Calculated properties

Task: estimate the r²SCAN+rVV10 result for C11H12Cl4CuN2 (C2/c).
Answer: calculated E_gap 1.27 eV

Task: estimate the HSE06 result for GdBe3As3 (R-3).
Answer: calculated E_gap 0.62 eV

Q: What does HSE06 give for CrTa3Se8 (P-6m2)?
A: The calculated E_gap is 0.00 eV.

Task: estimate the HSE06 result for Na2CoO3 (C2/m).
Answer: calculated E_gap 2.73 eV

Q: What does r²SCAN give for ScWB3 (Cmcm)?
A: The calculated E_gap is 0.00 eV.

Q: What does HSE06 give for Ca2PbNpO6 (R3)?
A: The calculated E_gap is 3.17 eV.

Task: estimate the r²SCAN+rVV10 result for SrMgBi2 (P4/nmm).
Answer: calculated E_gap 0.00 eV

Q: What does HSE06 give for difluorochloronium hexafluoroarsenate (C2/c)?
A: The calculated E_gap is 5.71 eV.

Task: estimate the r²SCAN result for WPt8 (I4/mmm).
Answer: calculated E_gap 0.00 eV

Q: What does HSE06 give for BaFe2AmO5 (P4/mmm)?
A: The calculated E_gap is 0.20 eV.

Task: estimate the HSE06 result for Ce2Fe2O3S2 (I4/mmm).
Answer: calculated E_gap 0.46 eV

Q: What does HSE06 give for CsMn(CO3)2 (P-1)?
A: The calculated E_gap is 2.96 eV.

Q: What does r²SCAN+rVV10 give for Cs8AmO6 (R-3)?
A: The calculated E_gap is 0.46 eV.

Q: What does HSE06 give for Yb2RuOsO6 (C2/m)?
A: The calculated E_gap is 0.48 eV.

Q: What does HSE06 give for KVBrCl6 (C2)?
A: The calculated E_gap is 2.35 eV.

Q: What does HSE06 give for HgGa2Se3S (P1)?
A: The calculated E_gap is 2.05 eV.